First-principles data

r2SCAN predicts that RuSbO4 (P21/c) (at 600 K) has a frequency at 50% cumulative lattice thermal conductivity for 100 nm grains of 119 1/cm and a frequency at 90% cumulative lattice thermal conductivity for 100 nm grains of 273 1/cm. r2SCAN gives Mg(IO3)2 (P21) (at 300 K) a frequency at 50% cumulative lattice thermal conductivity for 100 nm grains of 52 1/cm and a frequency at 90% cumulative lattice thermal conductivity for 100 nm grains of 134 1/cm. r2SCAN+rVV10 gives monoclinic O3 Pd1 Se1 (#11) (absolute temperature 600 K) a frequency at 50% cumulative lattice thermal conductivity for 100 nm grains of 61 1/cm and a frequency at 90% cumulative lattice thermal conductivity for 100 nm grains of 227 1/cm. r2SCAN+U predicts that tetragonal Ca1 F4 V1 (#109) (absolute temperature 300 K) has a frequency at 50% cumulative lattice thermal conductivity for 100 nm grains of 94 1/cm and a frequency at 90% cumulative lattice thermal conductivity for 100 nm grains of 226 1/cm. r2SCAN+U gives tetragonal Al2 Fe1 O4 (#141) (absolute temperature 600 K) a frequency at 50% cumulative lattice thermal conductivity for 100 nm grains of 117 1/cm and a frequency at 90% cumulative lattice thermal conductivity for 100 nm grains of 428 1/cm. r2SCAN gives CaAl2Si2O8 (P-3c1) (at 600 K) a frequency at 50% cumulative lattice thermal conductivity for 100 nm grains of 115 1/cm and a frequency at 90% cumulative lattice thermal conductivity for 100 nm grains of 391 1/cm. r2SCAN predicts that rhombohedral Cu3 Nb1 S1 Se3 (#160) (absolute temperature 300 K) has a frequency at 50% cumulative lattice thermal conductivity for 100 nm grains of 49 1/cm and a frequency at 90% cumulative lattice thermal conductivity for 100 nm grains of 74 1/cm. r2SCAN gives monoclinic O4 Ta1 Tb1 (#15) (absolute temperature 300 K) a frequency at 50% cumulative lattice thermal conductivity for 100 nm grains of 87 1/cm and a frequency at 90% cumulative lattice thermal conductivity for 100 nm grains of 362 1/cm. r2SCAN predicts that monoclinic ordered Mg0.25Zn0.75S (#6) (absolute temperature 600 K) has a frequency at 50% cumulative lattice thermal conductivity for 100 nm grains of 61 1/cm and a frequency at 90% cumulative lattice thermal conductivity for 100 nm grains of 127 1/cm. r2SCAN predicts that trigonal O6 Pt1 Sr1 Te1 (#149) (absolute temperature 300 K) has a frequency at 50% cumulative lattice thermal conductivity for 100 nm grains of 81 1/cm and a frequency at 90% cumulative lattice thermal conductivity for 100 nm grains of 209 1/cm. r2SCAN+rVV10 predicts that tetragonal As2 Ba1 Si2 (#105) (absolute temperature 300 K) has a frequency at 50% cumulative lattice thermal conductivity for 100 nm grains of 48 1/cm and a frequency at 90% cumulative lattice thermal conductivity for 100 nm grains of 177 1/cm. r2SCAN+U gives orthorhombic Ca1 Fe2 O4 (#63) (absolute temperature 600 K) a frequency at 50% cumulative lattice thermal conductivity for 100 nm grains of 115 1/cm and a frequency at 90% cumulative lattice thermal conductivity for 100 nm grains of 324 1/cm. r2SCAN predicts that hexagonal Ce3 Cu1 S7 Si1 (#173) (absolute temperature 300 K) has a frequency at 50% cumulative lattice thermal conductivity for 100 nm grains of 44 1/cm and a frequency at 90% cumulative lattice thermal conductivity for 100 nm grains of 117 1/cm. r2SCAN gives tetragonal Hf5 Si4 (#92) (absolute temperature 300 K) a frequency at 50% cumulative lattice thermal conductivity for 100 nm grains of 62 1/cm and a frequency at 90% cumulative lattice thermal conductivity for 100 nm grains of 92 1/cm. r2SCAN+rVV10 predicts that BiIn2S4 (P4/nnc) (at 600 K) has a frequency at 50% cumulative lattice thermal conductivity for 100 nm grains of 42 1/cm and a frequency at 90% cumulative lattice thermal conductivity for 100 nm grains of 110 1/cm. r2SCAN gives cubic Cr4 Cu1 Ga1 Se8 (#216) (absolute temperature 600 K) a frequency at 50% cumulative lattice thermal conductivity for 100 nm grains of 58 1/cm and a frequency at 90% cumulative lattice thermal conductivity for 100 nm grains of 122 1/cm. r2SCAN+U gives CuCoAlO4 (P4122) (at 600 K) a frequency at 50% cumulative lattice thermal conductivity for 100 nm grains of 103 1/cm and a frequency at 90% cumulative lattice thermal conductivity for 100 nm grains of 225 1/cm. r2SCAN gives orthorhombic S4 Sr1 Tb2 (#62) (absolute temperature 600 K) a frequency at 50% cumulative lattice thermal conductivity for 100 nm grains of 49 1/cm and a frequency at 90% cumulative lattice thermal conductivity for 100 nm grains of 115 1/cm. r2SCAN+U gives Ni3Mo2O8(TeO3) (C2/m) (at 300 K) a frequency at 50% cumulative lattice thermal conductivity for 100 nm grains of 64 1/cm and a frequency at 90% cumulative lattice thermal conductivity for 100 nm grains of 167 1/cm. r2SCAN gives cubic Mn1 Rh2 S4 (#227) (absolute temperature 300 K) a frequency at 50% cumulative lattice thermal conductivity for 100 nm grains of 84 1/cm and a frequency at 90% cumulative lattice thermal conductivity for 100 nm grains of 165 1/cm. r2SCAN predicts that triclinic Cu3 Ge4 Na2 O12 (#2) (absolute temperature 300 K) has a frequency at 50% cumulative lattice thermal conductivity for 100 nm grains of 64 1/cm and a frequency at 90% cumulative lattice thermal conductivity for 100 nm grains of 229 1/cm. r2SCAN+rVV10 gives PbFCl-type BaIF (absolute temperature 600 K) a frequency at 50% cumulative lattice thermal conductivity for 100 nm grains of 53 1/cm and a frequency at 90% cumulative lattice thermal conductivity for 100 nm grains of 94 1/cm. r2SCAN gives monoclinic F1 Nb3 O7 (#8) (absolute temperature 600 K) a frequency at 50% cumulative lattice thermal conductivity for 100 nm grains of 136 1/cm and a frequency at 90% cumulative lattice thermal conductivity for 100 nm grains of 813 1/cm. r2SCAN predicts that hexagonal Ga1 Mn1 Nd3 S7 (#173) (absolute temperature 300 K) has a frequency at 50% cumulative lattice thermal conductivity for 100 nm grains of 41 1/cm and a frequency at 90% cumulative lattice thermal conductivity for 100 nm grains of 108 1/cm. r2SCAN+U gives triclinic Cr1 Mn1 O3 (#2) (absolute temperature 300 K) a frequency at 50% cumulative lattice thermal conductivity for 100 nm grains of 136 1/cm and a frequency at 90% cumulative lattice thermal conductivity for 100 nm grains of 292 1/cm. r2SCAN predicts that cubic Br1 Ga3 Ge3 Na4 O12 (#218) (absolute temperature 300 K) has a frequency at 50% cumulative lattice thermal conductivity for 100 nm grains of 44 1/cm and a frequency at 90% cumulative lattice thermal conductivity for 100 nm grains of 140 1/cm. r2SCAN+U predicts that delafossite CuCoO2 (absolute temperature 300 K) has a frequency at 50% cumulative lattice thermal conductivity for 100 nm grains of 204 1/cm and a frequency at 90% cumulative lattice thermal conductivity for 100 nm grains of 335 1/cm. r2SCAN predicts that Co3S4 (Fd-3m) (at 300 K) has a frequency at 50% cumulative lattice thermal conductivity for 100 nm grains of 105 1/cm and a frequency at 90% cumulative lattice thermal conductivity for 100 nm grains of 248 1/cm. r2SCAN+U gives ZnFeCrO4 spinel (#74) (absolute temperature 600 K) a frequency at 50% cumulative lattice thermal conductivity for 100 nm grains of 93 1/cm and a frequency at 90% cumulative lattice thermal conductivity for 100 nm grains of 255 1/cm. r2SCAN predicts that Mg2MnIn3S8 (C2/m) (at 600 K) has a frequency at 50% cumulative lattice thermal conductivity for 100 nm grains of 48 1/cm and a frequency at 90% cumulative lattice thermal conductivity for 100 nm grains of 169 1/cm. r2SCAN+rVV10 predicts that tetragonal Ca1 Rb1 Sb1 (#129) (absolute temperature 600 K) has a frequency at 50% cumulative lattice thermal conductivity for 100 nm grains of 48 1/cm and a frequency at 90% cumulative lattice thermal conductivity for 100 nm grains of 186 1/cm. r2SCAN predicts that Ba3Sn2O7 (I4/mmm) (at 600 K) has a frequency at 50% cumulative lattice thermal conductivity for 100 nm grains of 75 1/cm and a frequency at 90% cumulative lattice thermal conductivity for 100 nm grains of 311 1/cm.